Computed values

We ran HSE on LiAgZnSiO$_{4}$ (space group Pc, no. 7) and found that its cell volume per atom is 11.7 A^3/atom.

We ran r2SCAN+rVV10 on Ag$_{2}$HgSiS$_{4}$ (space group I-4, no. 82) and found that its cell volume per atom is 22.1 A^3/atom.